Simulation summary

## Fe3Co4Zn (Im-3m), dilute Cu solute
DFT (r2SCAN) results
heat of solution of Cu: 0.07 eV
heat of solution of Cu at saturation: 0.22 eV
change of volume by one atom of Cu: -0.6 Å³
excess of the heat at saturation over that from the element: 0.15 eV

## rhombohedral Ti₁₃C₁₂ (No. 148), dilute Cu impurity
DFT (r2SCAN) results
heat of solution of Cu: 2.64 eV
heat of solution of Cu at saturation: 2.64 eV
change of volume by one atom of Cu: 9.3 Å³
excess of the heat at saturation over that from the element: 0.00 eV

## rhombohedral TaZrC₂ (No. 166), dilute Cu impurity
DFT (LDA) results
heat of solution of Cu: 1.87 eV
heat of solution of Cu at saturation: 1.88 eV
change of volume by one atom of Cu: 8.2 Å³
excess of the heat at saturation over that from the element: 0.01 eV

## orthorhombic V₄Si₂C (No. 55), dilute Cu impurity
DFT (r2SCAN) results
heat of solution of Cu: 0.92 eV
heat of solution of Cu at saturation: 0.95 eV
change of volume by one atom of Cu: -0.2 Å³
excess of the heat at saturation over that from the element: 0.03 eV

## orthorhombic Co₂CrWB₂ (No. 31), dilute Cu impurity
DFT (r2SCAN) results
heat of solution of Cu: 0.82 eV
heat of solution of Cu at saturation: 0.82 eV
change of volume by one atom of Cu: 1.2 Å³
excess of the heat at saturation over that from the element: 0.00 eV

## monoclinic CoHf₃Si₃ (No. 12), dilute Cu impurity
DFT (r2SCAN) results
heat of solution of Cu: -0.08 eV
heat of solution of Cu at saturation: 0.20 eV
change of volume by one atom of Cu: 1.5 Å³
excess of the heat at saturation over that from the element: 0.28 eV

## rhombohedral Ti₉B₄C₇ (No. 166), dilute Cu impurity
DFT (r2SCAN) results
heat of solution of Cu: 1.79 eV
heat of solution of Cu at saturation: 1.79 eV
change of volume by one atom of Cu: 9.4 Å³
excess of the heat at saturation over that from the element: 0.00 eV

## hexagonal TaTi₂C₂N (No. 194), dilute Cu impurity
DFT (r2SCAN) results
heat of solution of Cu: 2.82 eV
heat of solution of Cu at saturation: 2.82 eV
change of volume by one atom of Cu: 0.7 Å³
excess of the heat at saturation over that from the element: 0.00 eV

## cubic W₇Hf (No. 229), dilute Cu impurity
DFT (r2SCAN) results
heat of solution of Cu: 1.52 eV
heat of solution of Cu at saturation: 1.59 eV
change of volume by one atom of Cu: -5.6 Å³
excess of the heat at saturation over that from the element: 0.07 eV

## Co2N (Pnnm), dilute Cu solute
DFT (r2SCAN) results
heat of solution of Cu: 0.52 eV
heat of solution of Cu at saturation: 0.52 eV
change of volume by one atom of Cu: 1.6 Å³
excess of the heat at saturation over that from the element: 0.00 eV

## Hf2TaNbC4 (P2/m), dilute Cu solute
DFT (r2SCAN) results
heat of solution of Cu: 3.11 eV
heat of solution of Cu at saturation: 3.11 eV
change of volume by one atom of Cu: 8.8 Å³
excess of the heat at saturation over that from the element: 0.00 eV

## Hf19Os25Ga11 (I4), dilute Cu solute
DFT (r2SCAN) results
heat of solution of Cu: 1.21 eV
heat of solution of Cu at saturation: 1.21 eV

## tetragonal InOs₄TaHf₂ (No. 123), dilute Cu impurity
DFT (r2SCAN) results
heat of solution of Cu: 1.12 eV
heat of solution of Cu at saturation: 1.17 eV
change of volume by one atom of Cu: -0.6 Å³
excess of the heat at saturation over that from the element: 0.05 eV

## D03 Co₃Fe, dilute Cu impurity
DFT (r2SCAN) results
heat of solution of Cu: 0.22 eV
heat of solution of Cu at saturation: 0.22 eV
change of volume by one atom of Cu: -0.2 Å³
excess of the heat at saturation over that from the element: 0.00 eV

## sigma-Re₃W₂, dilute Cu impurity
DFT (r2SCAN) results
heat of solution of Cu: 0.35 eV
heat of solution of Cu at saturation: 0.35 eV
change of volume by one atom of Cu: -4.4 Å³
excess of the heat at saturation over that from the element: 0.00 eV

## monoclinic Ti₁₆C₅N₃ (No. 8), dilute Cu impurity
DFT (r2SCAN) results
heat of solution of Cu: 1.99 eV
heat of solution of Cu at saturation: 2.34 eV
change of volume by one atom of Cu: 10.4 Å³
excess of the heat at saturation over that from the element: 0.35 eV